Calculated properties

SrAg$_2$Zn [R3m]
functional: DFT-PBEsol
elastic constant C$_{13}$: 24.79 GPa
elastic constant C$_{33}$: 53.29 GPa
elastic constant C$_{44}$: 13.93 GPa
polycrystalline Poisson's ratio ν (Hill average): 0.338
longitudinal sound velocity v$_l$ (polycrystalline): 3.235 km/s
transverse acoustic velocity v$_T$ in polycrystalline form: 1.601 km/s

PtNiAgAl3 [P3m1], (11-20) surface, 5.8 Å film
functional: hybrid DFT (HSE06)
D(E) averaged from about 0.2 eV below to about 0.2 eV above E$_F$: 0.312 states/eV per atom